Crystal	Method	Calculated energy gap of Mo0.25W0.75S2 [eV]	Calculated energy gap of ZrSe2 [eV]
ZrSe2/MoxW1−xS2 (x = 0.25) heterobilayer	HSE06 with r²SCAN's spin-orbit shift	2.05	1.08